{"formula": "Cu at the coincidence interface of Rh(111) with two sheets of graphene", "case": "energetically preferred site, 0.81 nm² of interface per solute atom, supercell of 13:16 surface unit cells, rotated 13.9°, graphene strain -1.6% and -1.6%", "xc": "r2SCAN+rVV10", "remark": "an idealized interface, with no sites tried inside the graphene", "shortest Cu-Rh distance from the solute [Å]": 2.65, "shortest Cu-C distance from the solute [Å]": 3.38, "Bader charge of the Cu solute [e]": 0.18, "Hirshfeld magnetic moment of the Cu solute [μB]": 0.00, "Voronoi volume of the Cu solute [Å³]": 16.3}